Computed values

- Au10 Co2 In3 Sn1 (space group #8): PET-OMat-S (machine-learned potential) (remark: doubtful: the cell and its end members may not have kept one structure) ΔE_mix vs. Pm CoAu5In2 and Pm CoAu5Sn2 4.717 meV atom⁻¹